Simulation summary

- transition state in the aqueous cleavage of the Ti-O bond of Ti(OH)2F-OTi(OH)3 (a cluster model of TiO2) by acid hydrolysis with H3O⁺, 3 further explicit waters, etchant at 1 mol/L, hydrolysis; at this point: Ti-O breaks: ωB97M-V/SMD//B3LYP-D4 intrinsic atomic orbital charge on the central Ti 1.56 e, intrinsic atomic orbital charge on the leaving O -0.75 e